Computed values

SrSn5Te6 [C2/m], (010) surface plane, film thickness 20.2 Å by HISS (remark: doubtful: it includes the strain energy of another functional's geometry) -> surface energy per unit area 0.3 J/m2
Fe2PdAl2B2 [Cmmm], (100) surface plane, film thickness 7.2 Å by r2SCAN+rVV10 (remark: doubtful: it includes the strain energy of another functional's geometry) -> surface energy per unit area 2.8 J/m2
ZnSnPSb [Cc], (010) surface plane, film thickness 4.2 Å by r2SCAN+SOC (remark: doubtful: it includes the strain energy of another functional's geometry) -> surface energy per unit area 0.5 J/m2
V4Mo4Cr [I4/mmm], (110) surface, 19.2 Å film by PBEsol -> surface energy per unit area 2.9 J/m2
Rh2In3 [P-3m1], (0001) surface plane, film thickness 5.5 Å by LDA (remark: doubtful: it includes the strain energy of another functional's geometry) -> surface energy per unit area 1.2 J/m2
TiTa [P4/nmm], (001) surface plane, film thickness 12.9 Å by vdW-DF3-opt1 -> surface energy per unit area 1.7 J/m2
NiCuAl4 [P-3m1], (10-10) surface, 9.8 Å film by MACE-MPA-0 (machine-learned potential) -> surface energy per unit area 1.0 J/m2
LaCoN3 [P-1], (100) surface plane, film thickness 16.2 Å by r2SCAN -> surface energy per unit area 0.7 J/m2